Q: What does optB86b-vdW give for two MoSSe layers in AbA AbA stacking, the top one S-Mo-Se and the bottom one Se-Mo-S from below (at +2% biaxial strain, sites lettered from the bottom, anions in capitals) (remark: not checked against measurements; sensitive to the choice of valence shells)?
A: The ΔE_tot w.r.t. AbA BcB stacking is 81.58 meV per unit cell and the spacing of the atomic planes bounding the van der Waals gap is 3.624 angstrom.

Q: What does r2SCAN+rVV10 give for a bilayer of H-MoSTe (S-Mo-Te from the bottom) in AbA AbA stacking (sites lettered from the bottom, anions in capitals) (remark: not checked against measurements; rough, as the gap is nearly or fully closed)?
A: The ΔE_tot w.r.t. AbA BcB stacking is 82.91 meV per unit cell, the spacing of the atomic planes bounding the van der Waals gap is 3.917 angstrom and the change in electrostatic potential from the bottom vacuum to the top vacuum is 2612.7 mV.

Q: What does rev-vdW-DF2 in Quantum ESPRESSO on VASP's geometries give for a bilayer of H-WSTe (Te-W-S from the bottom) on H-WSTe (S-W-Te from the bottom) midway between AbA BcB and AbA CaC stacking (sites lettered from the bottom, anions in capitals) (remark: not checked against measurements; sensitive to the choice of valence shells)?
A: The ΔE_tot w.r.t. AbA BcB stacking is 12.42 meV per unit cell.

Task: estimate the optB86b-vdW result for bilayer WSSe at the midpoint between AbA/BcB and AbA/CaC stacking (bottom layer Se-W-S, top layer S-W-Se, read upward) (at -2% biaxial strain, sites lettered from the bottom, anions in capitals) (remark: not checked against measurements; sensitive to the choice of valence shells).
Answer: ΔE_tot w.r.t. AbA BcB stacking 14.78 meV per unit cell and spacing of the atomic planes bounding the van der Waals gap 3.166 angstrom